Computed values

Compound & Symmetry & System & Theory & Density of states within about 0.2 eV of the Fermi level [states/eV per atom] \\
\hline
Au₃Sn₄ & C2/m & (100) surface plane, 3.8 Å thick & HSE06 & 0.544 \\
ZrCoGa & P6̄2m & - & optPBE-vdW & 0.698 \\